corundum (Al2O3), boron interstitial (B_i), chemical potentials referenced to the elemental phases; r²SCAN with HSE06 band edges (remark: a lower state may be missing; an unsure finite-size correction; not checked against measurements); formation energy with Fermi level in mid gap 3.52 eV; most stable charge with Fermi level in mid gap 3 e
reaction Rh(acac)(cod)* → Rh(CH3C(O)CHC(CH2)O)(cod)* + H* on Rh(211), acac: acetylacetonate, cod: 1,5-cyclooctadiene; RPBE//rev-vdW-DF2; activation barrier from the adsorbed reactant 0.48 eV; energy of the transition state relative to the gas-phase reactant 0.58 eV
non-crystalline Si3N4 with 4.3 surface NH2 and 4.3 surface NH per square nanometer, reaction [C2H3O2]* + RuCp2 → C5H5* + [C2H3O2]Ru(C5H5) (RuCp2 = bis(cyclopentadienyl)ruthenium) at a full inhibitor layer of acetic acid (bound by AcOH + NH2* → C2H3O2* + NH3; 4.3 per nm²), cell footprint 1.16 nm²; rev-vdW-DF2//r²SCAN+rVV10 (remark: not checked against measurements; from a constrained structure, not a true saddle; its edge-sharing tetrahedra may be unusually reactive; one patch of a glass that a learned potential made; the slab has a lower form); transition-state energy (relative to the separated reactants) 4.16 eV; activation barrier (from the adsorbed state) 4.83 eV
amorphous In-Ga oxide (In:Ga = 1:5), O atom (bonded to 1 In and 2 Ga; 3.71 Å from the defect) at an O vacancy (charge 0; the missing O was bonded to 1 In and 3 Ga; nearest metals Ga at 1.3 Å, In at 2.2 Å, Ga at 2.4 Å, Ga at 3.0 Å and In at 3.5 Å); DFT (r2SCAN) (remark: not checked against measurements; a learned potential made the glass; with the core hole its sign may differ); initial-state O 1s binding-energy shift (relative to its element's mean in the defect-free film) 0.50 eV; initial-state O 1s binding-energy shift (relative to the same atom without the defect) -0.13 eV